Calculated properties

Task: estimate the DFT (r2SCAN) result for intergranular diffusion of Nb along the Σ5 (310)[001] symmetrical tilt boundary in fcc Rh (remark: this method missed its lab check).
Answer: E_seg relative to the most stable bulk Rh site (negative = bound) -0.22 eV

Task: estimate the RPBE result for Cu diffusion along the coincidence interface of Rh(111) with N-terminated TiN(111) (matched at 16:13 surface cells, rotated by 13.9°, TiN strained by -0.4% and -0.4%) (remark: the same calculation in r2SCAN missed its lab check; an idealized interface).
Answer: E_seg relative to the most stable bulk Rh site (negative = bound) -0.46 eV

Task: estimate the DFT (PBEsol) result for Sn diffusion along the Rh(111)/Si-terminated 3C-SiC(111) coincidence interface (near-coincidence 4:3 cell, rotated through 30°, SiC layer under 0.7% and 0.7% in-plane strain) (remark: the same calculation in r2SCAN missed its lab check; an idealized interface).
Answer: E_seg relative to the most stable bulk Rh site (negative = bound) -0.11 eV

Q: What does RPBE give for Si diffusion along the coincidence interface of Rh(111) with bcc Ta(110) (6:5 surface cells in registry, relative rotation 19.5°, tantalum strained by -0.4% and -2.4%) (remark: the same calculation in r2SCAN missed its lab check; an idealized interface; metastable, as the host can rebuild around the defect)?
A: The E_seg relative to the most stable bulk Rh site (negative = bound) is -0.09 eV.

Q: What does RPBE give for Mn transport along the coincidence interface of Rh(111) with α-Al2O3(0001), Al-terminated (near-coincidence 3:1 cell, rotated through 30°, Al2O3 layer under -2.2% and -2.2% in-plane strain) (remark: the same calculation in r2SCAN missed its lab check; an idealized interface; the cell's two interfaces act on each other across the thin layer)?
A: The E_seg relative to the most stable bulk Rh site (negative = bound) is -0.20 eV.